Computed values

SiO2 in No. 92, α-cristobalite structure, shear system (011)[100], remaining stresses zero
functional: r²SCAN
stored elastic energy under 42% shear deformation: 270.6 meV/atom
stored elastic energy under 45.5% shear deformation: 320.8 meV/atom
stored elastic energy under 47.2% shear deformation: 348.2 meV/atom

transition state of the gas-phase ligand exchange CoCp2 + Al(CH3)3 → Co(CH3)Cp + Al(CH3)2Cp, quartet path, step 1 of 2
functional: ωB97X-D3(BJ)
aluminum–carbon distance for the bond that the reaction forms: 2.47 Å
bond order (Mayer) of the Al–C bond formed on going from reactants to products: 0.34

Al8SbAs7 in F-43m, Sr on Al's site, an ordered alloy, on the 16e site with 4 As neighbours at a mean 2.48 Å
functional: r²SCAN
N_unpaired (q = 0): 1
N_unpaired (q = -1): 0.0

reaction H2* → 2 H* on Mo(110) precovered with 2.3 PhEt per nm², 1.75 nm² cell, PhEt: ethylbenzene
functional: RPBE//rev-vdW-DF2
remark: any barrier to entering the layer is left out
ETS − E(gas-phase reactant): -0.18 eV

B on Si's site with added H near the interface of nitrided SiO2 on the polar faces of 4H-SiC, 4H-SiC (0001) Si-face/SiO2 after nitridation, interface 1, 3.7 Å into the 4H-SiC
functional: r²SCAN
remark: one site in one model; not checked against measurements
passivation reaction energy referenced to H2 molecules, with the Fermi level at midgap of 4H-SiC (negative = exothermic): -0.86 eV

hydroxylated monoclinic HfO2(001), with 7.6 bridging OH per nm², surface O atom (bonded to H and 2 Hf; 0.2 Å below the adsorbate-free surface's top heavy atom) beside reacted NF3 (split into NO (with O from the slab, on O) and 3 × F (on Hf)), coverage 0.95 per nm²
functional: r2SCAN ΔSCF on r2SCAN+rVV10 geometries
remark: its lab check passed, but had no case like this; other products may be lower
O 1s binding energy (referenced to the vacuum level of the adsorbate-free surface, calibrated to one measured line): 537.52 eV
O 1s BE shift from the substrate signal: 2.22 eV
initial-state O 1s chemical shift referenced to the substrate signal: 1.01 eV
final-state contribution to the O 1s core-level shift relative to the substrate peak: 1.21 eV

cleavage of the Zr–O bond by aqueous OH⁻ in the Zr(OH)3-OZr(OH)3 cluster model of ZrO2, extra explicit H2O: 3, etchant: 1 mol/L, reaction type: hydrolysis
functional: r2SCAN-D4/SMD//B3LYP-D4
remark: this method missed its lab check; the change with temperature is unreliable; the metal has fewer neighbors than in many solids, so may react far more easily than its film; the metal may hold too few waters; ωB97M-V's barriers on metals are below measured ones; forms with a further bridge, which can be much lower, were left out
log10 of the reaction rate per bond in 1/s from the Eyring equation at 80 °C with 1 M etchant: 6.4

clean Rh(111), C atom (bonded to 3 H and N) of intact adsorbed HNEtMe, at a coverage of 1.01/nm²
functional: r2SCAN on r2SCAN+rVV10 geometries
ground-state Bader charge of C: 0.28 e
q_Bader(C) with the core hole (hole charge included): -0.81 e
ΔN_Bader of the adsorbate (core-hole state minus ground state, overestimates charge transfer): 0.41

ordered Hf0.5Zr0.5O2 in No. 7, Ta-H pair (Ta_Hf–H_i), net magnetization 0 μB (q = 0), 1 μB (q = -1), metastable geometry for q = -1
functional: DD-r2SCAN
remark: the host also self-traps holes; such values missed their lab check
vertical photoluminescence energy for hole capture at charge -1: 4.21 eV
vertical excitation energy from the VBM to the defect level, initial charge state 0: 6.03 eV

beta-Ga2O3, Al-Zn pair (AlGa–ZnGa), charge -1, on the Ga site with 6 O at 1.94 to 2.07 Å, atom: Al with 6 O at 1.84 to 2.03 Å, part of the defect
functional: PBEsol ΔSCF on r2SCAN geometries
remark: such values missed their lab check, which had only other elements
Al 2p BE shift referenced to the aluminum-on-gallium defect with charge 0: -0.52 eV

Ru in No. 194, interstitial N paired with Ti substituting for Ru, separated by 1.98 Å, 4 host atoms adjacent to both, 5 Ru around N, 96-site supercell
functional: r²SCAN
closest N-Ru contact: 2.00 Å

monolayer of MoS2 with S replaced by F at 1.4 per nm², recoil ejection of F from the surface, 1.40 nm² slab at 0 K, F launched along the outward normal from 0.27 Å below the top atom, 3 bonds to substrate Mo
functional: r²SCAN
remark: not checked against measurements
energy cost of removing a neutral fluorine atom with all atomic positions fixed: 4.54 eV